Compound & Symmetry & Case & Method & Remark & Solution energy (Ni-rich, Cr from bulk Cr) [eV] & Solution energy (Si-rich, Cr from bulk Cr) [eV] \\
\hline
NiSi2 & Fm-3m & Cr on Ni's site, rich limits set by the pure elements or spontaneous vacancies, ignoring other compounds & DFT (r2SCAN) & not checked against measurements & -0.02 & -0.36 \\